Computed values

monoclinic Ti5FeN6 (C2/m, #12), neutral nitrogen vacancy (site 2 of 2), 36-atom cell, from the pure elements by r²SCAN+rVV10 (remark: not the ground state) → E_form 2.84 eV
monoclinic Ag3In5Sn (Cm, #8), neutral silver-on-indium antisite (site 3 of 5), 27-atom cell, from the pure elements by DFT-LDA (remark: doubtful: it includes the strain energy of another functional's geometry) → E_form 0.25 eV
cubic LiCa4B3N6 (Im-3m, #229), neutral hydrogen interstitial defect, 28-atom cell, from the pure elements by GGA-PBEsol → E_form 1.63 eV
cubic NbCo4Ag (F-43m, #216), neutral niobium-on-silver antisite, 24-atom cell, from the pure elements by PET-OMat-S (machine-learned potential) → E_form -0.85 eV
tetragonal Mg2FeRh4Ge (P4/mmm, #123), neutral germanium-on-iron antisite, 32-atom cell, from the pure elements by r²SCAN → E_form -1.01 eV
orthorhombic SrAs (Immm, #71), neutral arsenic self-interstitial, 32-atom cell, Sr-rich by r²SCAN → E_form 2.59 eV
GaAlSe3, neutral aluminum vacancy in a sheet, 60-atom cell, from the pure elements by r²SCAN → E_form 5.18 eV
tetragonal Mg5LaAg4 (P4/mmm, #123), neutral silver self-interstitial, 40-atom cell, from the pure elements by MS-PBEl (remark: doubtful: it includes the strain energy of another functional's geometry) → E_form 0.69 eV
monoclinic Mn2SCl2 (C2/m, #12), neutral chlorine-on-sulfur antisite, 30-atom cell, from the pure elements by r²SCAN (remark: doubtful: it includes the strain energy of another functional's geometry) → E_form 1.13 eV
trigonal Na3MoCl6 (P-31c, #163), neutral sodium vacancy (site 2 of 2), 40-atom cell, from the pure elements by r²SCAN → E_form 3.59 eV
orthorhombic PdCuSn4 (Fmmm, #69), neutral copper-on-tin antisite, 24-atom cell, from the pure elements by N12 (remark: doubtful: it includes the strain energy of another functional's geometry) → E_form 0.66 eV
orthorhombic Y3Zn2Al3 (Cmcm, #63), neutral aluminum-on-zinc antisite, 48-atom cell, from the pure elements by r²SCAN+SOC (remark: doubtful: it includes the strain energy of another functional's geometry) → E_form -0.05 eV
tetragonal PtNi4CuAl6 (P4mm, #99), neutral platinum-on-aluminum antisite (next to 6 Al, 2 Cu and 6 Ni), 24-atom cell, from the pure elements by vdW-DF2 (remark: doubtful: it includes the strain energy of another functional's geometry) → E_form 0.54 eV
orthorhombic Pd6Au5Al (Immm, #71), neutral palladium vacancy (next to 2 Al, 6 Au and 5 Pd), 24-atom cell, from the pure elements by GGA-PBEsol (remark: doubtful: it relaxed to a cell whose proportions differ from the given one's by over 8%) → E_form 1.25 eV
tetragonal CsAgCl3 (I4/mmm, #139), neutral silver vacancy (4-fold site), 40-atom cell, from the pure elements by r²SCAN → E_form 1.86 eV
monoclinic In8N7As (Pm, #6), neutral nitrogen vacancy (site 2 of 7), 32-atom cell, from the pure elements by MACE-MPA-0 (machine-learned potential) → E_form 1.22 eV